First-principles data

FrRb2Ag3Sb2 [R-3m] / PBEsol / bulk modulus K 20 GPa
Al4Ge2La3 [C2/m, No. 12] / MACE-MPA-0 (machine-learned potential) / bulk modulus K 68 GPa
AlLaMgY [P4mm, No. 99] / PET-OMat-S (machine-learned potential) / bulk modulus K 42 GPa
As2Ba2Sr [P-3m1, No. 164] / PBEsol / bulk modulus K 34 GPa
OTi2 [P42/mnm, No. 136], at the lattice parameters of Zr2O / PBEsol / bulk modulus K 34 GPa
CoMnP2 [P4/mmm, No. 123], at 6 GPa / PBEsol / bulk modulus K 262 GPa
CdGa4S7 [C2/c, No. 15] / MACE-MPA-0 (machine-learned potential) / bulk modulus K 45 GPa
CrHf2Pd [Fm-3m, No. 225] / PET-OMat-S (machine-learned potential) / bulk modulus K 152 GPa
Ba2O6PbTa [P4/mmm, No. 123] / MACE-MPA-0 (machine-learned potential) / bulk modulus K 114 GPa
Pt3Re [P63/mmc, No. 194] / r2SCAN / bulk modulus K 304 GPa
AlGaPt2Zr2 [P-6m2, No. 187] / PET-OMat-S (machine-learned potential) / bulk modulus K 144 GPa
FeNiPt6 [P4/mmm, No. 123] / MACE-MPA-0 (machine-learned potential) / bulk modulus K 243 GPa
Mg3YTe4 [Cmmm] / PET-OMAD-S (machine-learned potential) / bulk modulus K 51 GPa
Al6PtRh5 [Cmmm, No. 65] / r2SCAN / bulk modulus K 212 GPa
Ir8Mn [I4/mmm, No. 139] / PBEsol / bulk modulus K 356 GPa
TaTi2 [Fd-3m, No. 227] / PET-OMat-S (machine-learned potential) / bulk modulus K 118 GPa